Calculated properties

crystal	space group	functional	net spin moment [μB per atom]
rock-salt lutetium monotelluride	Fm-3m	DFT-r2SCAN	0.00
Föppl-structure lithium peroxide	-	r2SCAN+rVV10	0.00
AlVO3	R3c	r2SCAN+U	0.40
Rb3ScCl6	Fm-3m	DFT-r2SCAN	0.00
BeFeTe2	P-4m2	r2SCAN+rVV10	0.00
spinel iron orthogermanate	-	DFT-HSE06	0.00
hexagonal Co3MnNb2	P63/mmc	DFT-r2SCAN	0.00
LaCrO3	Pnma	DFT-r2SCAN	0.00
Zr2Ni17	P63/mmc	DFT-r2SCAN	0.39
cubic Li2KSb	Fm-3m	r2SCAN+rVV10	0.00
Li2B2Se5	C2/c	DFT-r2SCAN	0.00
hexagonal Co6MoTa	P-6m2	DFT-r2SCAN	0.00